Calculated properties

Crystal	Space group	Theory	Shear modulus [GPa]	Young's modulus [GPa]
beta-LiPb	Pm-3m	r²SCAN	11	29
TlPbMn2SeBr5	Amm2	r²SCAN+U+rVV10	15	40